DFT results

tetragonal intermetallic TaAu3 (I4/mmm); r2SCAN; heat of formation 0.03 eV per atom
tetragonal intermetallic Sc5RhNi4 (P4/mmm); r2SCAN; heat of formation -0.60 eV per atom
tetragonal intermetallic UNiSn5 (P4/mmm); LDA; heat of formation -0.06 eV per atom
cubic intermetallic DyCuPb (F-43m); MS-B86bl; heat of formation -0.35 eV per atom
Hf3Nb2Se9Te (P3m1); r2SCAN (remark: doubtful: it includes the strain energy of another functional's geometry); heat of formation -1.25 eV per atom
trigonal intermetallic Ti3Ru4Ni2Al3 (P-3m1), P-3m1-type order, 67% pairs of dissimilar atoms; LDA (remark: doubtful: it includes the strain energy of another functional's geometry); heat of formation -0.72 eV per atom
orthorhombic indium telluride In2Te3 (Fmm2); PET-OMAD-S (machine-learned potential) (remark: doubtful: it includes the strain energy of another functional's geometry); heat of formation -0.22 eV per atom; vs observed: In2Te3 (F-43m): formation enthalpy = -191.6 kJ/mol (298.15 K)
rhombohedral potassium lithium lanthanum bromide KLi2LaBr6 (R3); r2SCAN; heat of formation -2.10 eV per atom
cubic intermetallic TiMnFe4 (F-43m); MS0 (remark: doubtful: it includes the strain energy of another functional's geometry); heat of formation -0.12 eV per atom
orthorhombic intermetallic Fe7Co (Pmmm); PBEsol; heat of formation 0.00 eV per atom
orthorhombic barium indium gallium oxide BaInGaO4 (Imma); HSE06; heat of formation -1.97 eV per atom
monoclinic intermetallic IrCu4Al5 (C2/m); r2SCAN; heat of formation -0.38 eV per atom
Si5Ge4Sn (Imm2); GAM; heat of formation 0.09 eV per atom
orthorhombic ordered Ba1.5Sr0.5SiO4 (Amm2); MACE-MPA-0 (machine-learned potential); heat of formation -2.78 eV per atom
orthorhombic NaLi3ZrSe2S2 (Cmm2); r2SCAN; heat of formation -1.48 eV per atom
NbPt7 (Fm-3m); PET-OMat-S (machine-learned potential); heat of formation -0.29 eV per atom